formula, symmetry, measured, theory, remark, formation enthalpy [eV/atom]
TiCoNi2Ge2, P4mm, -, DFT (PBEsol), -, -0.35
trigonal CaTlO6I, P312, -, MACE-MPA-0 (machine-learned potential), -, -1.26
monoclinic SrO4, P2/m, -, rev-vdW-DF2, -, -1.15
hexagonal HfPdSb, P-62m, -, DFT-LDA, doubtful: it includes the strain energy of another functional's geometry, -0.60
TiInSn, Cmcm, -, PET-MAD-S 1.6 (machine-learned potential), -, -0.17
monoclinic NbTi2Te6, C2/m, -, rev-vdW-DF2, doubtful: it includes the strain energy of another functional's geometry, -0.59
trigonal Sc2CuInO5, P3m1, -, HSE06 hybrid DFT, doubtful: it includes the strain energy of another functional's geometry, -2.36
orthorhombic LaRuIrAsP, C222, -, PET-OMat-S (machine-learned potential), -, -0.87
tetragonal ZrMoSi, I4/mmm, -, HSE06 hybrid DFT, doubtful: it includes the strain energy of another functional's geometry, -0.72
orthorhombic CoCu4Al7, Cmm2, -, r2SCAN meta-GGA, -, -0.10
TiTa2S2Se4, P3m1, -, MS2, doubtful: it includes the strain energy of another functional's geometry, -0.96
hexagonal ZrPdNiAl, P-6m2, -, PET-OMat-S (machine-learned potential), -, -0.72
monoclinic InSe, C2/m, "InSe (phase not stated): formation enthalpy -118 kJ/mol (powder, 298.15 K, uncertainty 13 kJ/mol, auxiliary data not documented, oxygen combustion calorimetry)", r2SCAN+D3(BJ), -, -0.65
rhombohedral YbBiO2, R-3m, -, r2SCAN meta-GGA, -, -2.17
Sr2FePbO6, I4/m, -, DFT-LDA, not the ground state; doubtful: it includes the strain energy of another functional's geometry, -2.18
triclinic TeSe3O, P1, -, r2SCAN meta-GGA, doubtful: it includes the strain energy of another functional's geometry, -0.21
rhombohedral Nb2CuAl3, R-3m, -, MACE-MPA-0 (machine-learned potential), -, -0.39
tetragonal Mg4HgSe5, I4/mmm, -, r2SCAN meta-GGA, -, -1.16
cubic Cr3As, Pm-3n, -, SOGGA, -, -0.18
orthorhombic Ca3Cd, Cmcm, -, r2SCAN meta-GGA, -, -0.20
ZrPtGa, P-62m, -, DFT (PBEsol), -, -1.01
rhombohedral Ti7Si4, R-3m, -, MACE-MPA-0 (machine-learned potential), -, -0.59
rhombohedral VIn2AlO6, R3, -, r2SCAN-L, doubtful: it includes the strain energy of another functional's geometry, -2.28
tetragonal LaPbO2Br, I4mm, -, DFT (PBEsol), -, -2.35
monoclinic K2SrCd2Te4, C2/m, -, DFT (PBEsol), -, -0.93
SiGe, I-4m2, -, r2SCAN meta-GGA, -, 0.45
tetragonal Fe4IrCoSi2, P-4m2, -, SevenNet-l3i5 (machine-learned potential), -, -0.44
tetragonal Ca3Ag2Ga, P4/mmm, -, revTPSS, doubtful: it includes the strain energy of another functional's geometry, -0.29
rhombohedral PbGe6Se3Te4, R3m, -, TM, doubtful: it includes the strain energy of another functional's geometry, -0.15
CsGeO6I, P312, -, DFT (PBEsol), doubtful: two programs disagree under PBEsol, -1.23
BiAlH6, Fm-3m, -, DFT (PBEsol), -, 0.29
tetragonal Sc2Ge2O7, P43212, -, MACE-MPA-0 (machine-learned potential), -, -2.68